{"compound": "β-Si3N4", "space_group": "P63/m", "system": "interstitial Ir, charge -2, spin 1/2, about C3h symmetry, nucleus: Ir with 3 Si at 2.45 Å and 3 N at 2.57 Å, part of the defect and with the most spin", "method": "DD-PBE0 on HSE06 geometries", "remark": "transition-metal guests' couplings missed their lab check; this charge is never the stable one; much of the isotropic part may be the PAW potential's error; the PAW potential made test molecules' isotropic parts too large; the orbital term is left out, and may be large; the isotropic part lacks core polarization", "isotropic ¹⁹³Ir hyperfine coupling a [MHz]": 2088}